Crystal, System, Functional, Remark, Result
chlorine-covered α-cristobalite SiO₂(101) at 4.9 Cl atoms/nm², "etch step (*O)3SiCl + HF(g) + H2O(g) → (*O)3SiF + HCl(g) + H2O(g) (HF replacing Cl, with H2O as the proton's relay), cell area 1.63 nm²", r²SCAN+rVV10, -, zero-point vibrational energy (ZPVE) correction to the barrier height from the adsorbed state 0.01 eV; ZPE correction to the transition-state energy relative to the separated reactants 0.16 eV; zero-point correction ΔE_ZPE to the adsorption energy of the co-adsorbed reactant pair 0.16 eV; change in zero-point energy from isolated reactants to isolated products -0.03 eV
otherwise clean adatom-reconstructed Ge(111)-2×2 surface, "reaction Cl* + H* → HCl(g) (recombinative desorption) at an adatom and the nearest rest atom (Ge-Cl and Ge-H), 1.66 nm² supercell", r²SCAN+rVV10, -, ZPE contribution to the activation energy -0.11 eV; zero-point energy correction to the reaction energy to the separated products -0.06 eV
"clean Si(001)-2x1, one subsurface As just under the site", "reaction SiH2Cl2(g) → SiHCl2* + H* (dissociative adsorption) at the two atoms of one dimer (bare Si and bare Si), 2.36 nm² supercell", r²SCAN+rVV10, -, "ZPE(TS) − ZPE(adsorbed state) -0.01 eV; zero-point energy correction to the transition-state energy relative to the separated reactants -0.01 eV; zero-point vibrational contribution to ΔE_ads in the pre-reaction state 0.00 eV; zero-point correction to ΔE_rxn, from the separated reactants to the product 0.02 eV"
clean Si(001)-2×1 at an in-plane strain of −1.5%, "reaction SiH2Cl2(g) → SiHCl2* + H* (dissociative adsorption) at the two atoms of one dimer (bare Si and bare Si), 2.29 nm² supercell", r²SCAN+rVV10, -, "ZPE(TS) − ZPE(adsorbed state) -0.02 eV; zero-point energy correction to the transition-state energy relative to the separated reactants -0.01 eV; zero-point vibrational contribution to ΔE_ads in the pre-reaction state 0.01 eV; zero-point correction to ΔE_rxn, from the separated reactants to the product 0.02 eV"
"H-covered Si0.5Ge0.5(001)-2×1, strained to the lattice of Si (−2.0%)", "reaction H* + H* → H2(g) (recombinative desorption) at neighbouring atoms of two dimers in one row (Si-H and Ge-H), 2.36 nm² cell", r²SCAN+rVV10, one random arrangement of the alloy, ZPE contribution to the activation energy -0.08 eV; zero-point energy correction to the reaction energy to the separated products -0.15 eV
"bare CoSi2(111), ending in a Si-Co-Si trilayer", "etch step HBr(g) → Br (on 1 Co and 1 Si) + H (on 1 Co and 1 Si) (HBr breaking its H-Br bond), 1.10 nm² cell", r²SCAN+rVV10, -, "ΔE_ZPE for the barrier measured from the adsorbed state -0.06 eV; zero-point energy correction to the transition-state energy, relative to the separated reactants -0.05 eV; change in zero-point energy on adsorption, before reaction 0.01 eV; change in zero-point energy from the separated reactants to the product 0.05 eV"
amorphous Al₂O₃ with 7.2 F/nm², "ligand transfer F* + BCl3 → Cl* + BFCl2, which hands Cl to a top Al atom (originally bonded to 2 O and 2 F), 1.11 nm² supercell", r²SCAN+rVV10, "one patch of a glass that a learned potential made; the surface is metastable, as it has a lower form", "ΔE_ZPE for the barrier measured from the adsorbed state -0.02 eV; zero-point energy correction to the transition-state energy, relative to the separated reactants 0.00 eV; change in zero-point energy on adsorption, before reaction 0.03 eV; change in zero-point energy from the separated reactants to the separated products 0.01 eV"
defective α-AlF₃(011̄2) surface with one AlF₃ added as an ad-unit, "ligand transfer F* + HCOOH → HCOO* + HF, which hands HCOO to the added Al atom (originally bonded to 5 F), 1.92 nm² supercell", r²SCAN+rVV10, -, "ΔE_ZPE for the barrier measured from the adsorbed state -0.08 eV; zero-point energy correction to the transition-state energy, relative to the separated reactants 0.01 eV; change in zero-point energy on adsorption, before reaction 0.08 eV"
clean GaAs(001)-c(4×4)α, "reaction PH3(g) → PH2* + H* (dissociative adsorption; PH2 goes to the Ga atom and H to the As atom) at the two atoms of one dimer (bare Ga and bare As), the dimer is the middle one of its block, 1.28 nm² cell", r²SCAN+rVV10, -, "ZPE(TS) − ZPE(adsorbed state) -0.12 eV; zero-point energy correction to the transition-state energy relative to the separated reactants -0.04 eV; zero-point vibrational contribution to ΔE_ads in the pre-reaction state 0.08 eV; zero-point correction to ΔE_rxn, from the separated reactants to the product 0.03 eV"
"unrelaxed (coherent) Si₀.₇₅Ge₀.₂₅(001)-(2×1) layer with the in-plane lattice of Si, −1.0% strain, H-terminated surface", "reaction Si2H6(g) + H* → SiH3* + SiH4(g) (exchange with a surface group; the molecule's Si atom gives one of its own H atoms to the leaving group, and takes the surface's) at a surface Si atom, 2.36 nm² supercell", r²SCAN+rVV10, one random arrangement of the alloy, "ZPE(TS) − ZPE(adsorbed state) -0.05 eV; zero-point energy correction to the transition-state energy relative to the separated reactants -0.01 eV; zero-point vibrational contribution to ΔE_ads in the pre-reaction state 0.04 eV; zero-point correction to ΔE_rxn, from the separated reactants to the separated products -0.01 eV"
H-terminated AlN(0001̄), "reaction Ga(C2H5)3(g) + H* → Ga(C2H5)2* + C2H6(g) (exchange with a surface group; the molecule's C atom bonds to the surface group's H atom, and the rest of the molecule stays on the surface) at a surface N atom, H on 3 of every 4 surface atoms, 1.00 nm² slab cell", r²SCAN+rVV10, -, "ZPE(TS) − ZPE(adsorbed state) -0.12 eV; zero-point energy correction to the transition-state energy relative to the separated reactants -0.10 eV; zero-point vibrational contribution to ΔE_ads in the pre-reaction state 0.02 eV; zero-point correction to ΔE_rxn, from the separated reactants to the separated products -0.01 eV"
hydroxylated monoclinic HfO₂(001) with 7.6 bridging OH/nm², "reaction O-H* + Hf(NMe2)4 → O-Hf(NMe2)3* + HNMe2 (first ligand exchange), 1.06 nm² supercell", r²SCAN+rVV10, crowded by its periodic images, ZPE(TS) − ZPE(adsorbed state) -0.05 eV; zero-point energy correction to the transition-state energy relative to the separated reactants -0.03 eV
"GaN(0001), with OH on three in four of the top Ga atoms and H2O on the rest", "etch step *Ga + *OH + HCl(g) → *Ga-Cl + H2O(g) (HCl turning OH into H2O), 1.05 nm² cell", r²SCAN+rVV10, "other bonds change too; the polar slab has an unscreened field; the saddle covers only a later part of the step; the saddle may be that of another motion; the surface is metastable, as it has a lower form", "ZPE(TS) − ZPE(IS), with IS the start of the reaction path 0.01 eV; zero-point energy correction to the transition-state energy, relative to the separated reactants 0.14 eV"
hydroxylated monoclinic ZrO₂(001) with 7.5 bridging OH/nm², "reaction O-H* + Zr(NEtMe)4 → O-Zr(NEtMe)3* + HNEtMe (first ligand exchange), 1.07 nm² supercell", r²SCAN+rVV10, crowded by its periodic images, ZPE(TS) − ZPE(adsorbed state) -0.08 eV; zero-point energy correction to the transition-state energy relative to the separated reactants -0.07 eV
(0001) face of β-Si₃N₄ bearing 6.0 NH₂ and 6.0 NH per 100 Å², "reaction N-SiH3* + N → N-SiH2* + NH (hydrogen abstraction by a radical; following N-H* + SiH3(NiPr2) → N-SiH3* + HNiPr2; the grafted Si is bonded to one NH of the surface), cell area 1.50 nm²", r²SCAN+rVV10, -, "ZPE contribution to Ea (from the adsorbed state) -0.12 eV; zero-point energy correction to the transition-state energy relative to the separated reactants -0.11 eV; zero-point vibrational energy (ZPVE) correction to the energy of reaction, from separated reactants to separated products -0.06 eV"
clean (110) surface of Mo, "reaction BCl3 → BCl2* + Cl* (dissociative adsorption), 1.12 nm² supercell", r²SCAN+rVV10, -, "ZPE(TS) − ZPE(adsorbed state) -0.02 eV; zero-point energy correction to the transition-state energy relative to the separated reactants -0.03 eV; zero-point vibrational contribution to ΔE_ads in the pre-reaction state -0.01 eV; zero-point correction to ΔE_rxn, from the separated reactants to the product -0.03 eV"